formula  symmetry  system  functional  remark  result
Ca6GaN5  P6_3/mcm  Ga-on-N antisite defect (GaN), site 6g at 0.7 0 0.25  hybrid DFT (HSE06)  further charges may be stable  transition level above valence band (+4/+3) 0.43 eV; transition level below conduction band (+4/+3) 1.21 eV; transition level above valence band (+3/+2) 0.78 eV; transition level below conduction band (+3/+2) 0.86 eV
corundum-type In2S3  -  S-site vacancy (VS)  r²SCAN with HSE06 band edges  -  transition level above valence band (+2/+1) 1.37 eV; transition level below conduction band (+2/+1) 0.02 eV; transition level above valence band (+1/0) 1.39 eV; transition level below conduction band (+1/0) 0.00 eV
Cd2BeO3  Cmc21  interstitial O  hybrid DFT (HSE06)  -  transition level above valence band (+1/0) 0.59 eV; transition level below conduction band (+1/0) 1.56 eV
Rb3PdH5  P4/mbm  Pd self-interstitial (Pd_i)  hybrid DFT (HSE06)  -  transition level above valence band (+2/+1) 0.67 eV; transition level below conduction band (+2/+1) 3.13 eV; transition level above valence band (+1/0) 0.97 eV; transition level below conduction band (+1/0) 2.83 eV
cubic Y2O3  -  Si substituting for Y (SiY)  PBE0  some electrons of Si_Y(-2) may be the host's own  transition level above valence band (-1/-2) 5.86 eV
HfO2  Pca2_1  Ta–Al complex (TaHf–AlHf)  hybrid DFT (HSE06)  -  transition level above valence band (+2/+1) 0.37 eV; transition level below conduction band (+2/+1) 5.71 eV; transition level above valence band (+1/0) 0.87 eV; transition level below conduction band (+1/0) 5.21 eV; transition level above valence band (0/-1) 4.99 eV; transition level below conduction band (0/-1) 1.10 eV
Mg2Mo3O8  P63mc  Mg vacancy, site 2b at 1/3 2/3 0  hybrid DFT (HSE06)  -  transition level above valence band (-1/-2) 1.00 eV; transition level below conduction band (-1/-2) 0.91 eV
half-Heusler TmPtSb  -  Se substituting for Sb (SeSb)  hybrid DFT (HSE06)  4f levels left out  transition level above valence band (+1/0) 0.61 eV; transition level below conduction band (+1/0) 0.00 eV